Simulation summary

formula	symmetry	case	theory	remark	surface energy [J/m2]
SmCo2Si2	I4/mmm	(001) surface, no spin	DFT (r2SCAN)	-	1.72
RuThTe	F-43m	(111) facet	DFT (r2SCAN)	may be polar	1.03